Calculated properties

formula; symmetry; method; result
LiO4Ru; Cmcm, #63; HSE06; calculated bandgap 1.2 eV
In3La3Ni2; C2/m, #12; r2SCAN; "mean net atomic charge of La from Bader analysis 1.25 e; mean net atomic charge of Ni from Bader analysis -0.81 e; mean net atomic charge of In from Bader analysis -0.71 e"
O12Sr4Ti3Zn; Im-3m, #229; r2SCAN; "plasma energy ħω_p 2.23 eV; r.m.s. Fermi speed 2.67 ×10⁵ m/s; ρ_0λ product 29.2 ×10⁻¹⁶ Ω m²; spin polarisation of the current -98 %"
Sr3Pt4In4; Immm; r2SCAN; "reflectivity (450 nm) 42 %; reflectivity (550 nm) 52 %; reflectivity (633 nm) 57 %; reflectivity (650 nm) 58 %"
Au3Cu2Ta; P4/mmm, #123; r2SCAN; atomic volume 15 Å3/atom
Cs2NpO6Y; R-3m, #166; r2SCAN; "zz component of the Y electric-field-gradient tensor in its principal axis system -0.24 ×10²¹ V/m²; electric field gradient asymmetry η at the yttrium nucleus 0.00"
HfPtRhZn; I-4m2, #119; r2SCAN; atomic volume 16 Å3/atom
AlF6NaPd; P-31c, #163; r2SCAN shifted to the HSE06 gap; "n_∞ 1.47; high-frequency dielectric constant 2.17; n(589 nm) 1.49; birefringence Δn at long wavelengths 0.057; Δn at 589 nm 0.063; Abbe number 54"
Hf4Nb2Ga3C3; C2/c; r2SCAN; "zz component of the Nb electric-field-gradient tensor in its principal axis system 3.30 ×10²¹ V/m²; electric field gradient asymmetry η at the niobium nucleus 0.34; magnitude of e²qQ/h at the Nb site 25.5 MHz; highest-frequency Nb NQR line 4.21 MHz"
BiCuS3Sr; Pnma, #62; r2SCAN shifted to the HSE06 gap; "refractive index for 589 nm light polarised parallel to the a-axis 3.16; refractive index n along [010] at λ = 589 nm 3.13; refractive index n_c at 589 nm 3.31"
CuInSe3Sr; P21/m, #11; r2SCAN+rVV10; "magnitude of e²qQ/h at the Cu site 6.76 MHz; highest-frequency Cu NQR line 3.84 MHz; zz component of the In electric-field-gradient tensor in its principal axis system -6.95 ×10²¹ V/m²; electric field gradient asymmetry η at the indium nucleus 0.18; magnitude of e²qQ/h at the In site 130 MHz; highest-frequency In NQR line 21.6 MHz"
SnVZr; I4/mmm, #139; r2SCAN; "highest spin moment in any atom-centred sphere 1.88 μB; splitting between spin-up and spin-down bands averaged over the top 1 eV of filled states 0.196 eV; mean spin-splitting energy over the first 1 eV of the unoccupied bands 0.24 eV; maximum current spin polarization 49 %; E(best non-AM order) − E(best AM order) 2.5 meV per magnetic atom"